formula  space group  case  method  atomic volume [Å³ per atom]
MgCd3S2Se2  Cm  -3% biaxial strain in the (001) plane  PBEsol  25.3
SnSi7Ge8  P-4m2  at 4 GPa  PBEsol  21.0